BaHgTe2 (space group R-3m) by GGA-PBEsol → formation energy per atom -0.75 eV/atom